Formula; Case; Functional; Remark; Hf 4f7/2 core-level shift with respect to the substrate line [eV]
clean (001) face of HfO₂ in the monoclinic phase; "surface Hf atom (bonded to 5 O, and to N of the adsorbate; 0.8 Å below the adsorbate-free surface's top heavy atom) beside intact adsorbed N2H4, θ = 0.95 nm⁻²"; HSE06 ΔSCF on r2SCAN+rVV10 geometries; "its lab check passed, but had no case like this; the surface is metastable, as it has a lower form; less sure for a transition metal in a compound"; 0.17